First-principles data

## Na2CaSe2 (Pbcn)
r²SCAN results
volume per atom: 28.6 Å3/atom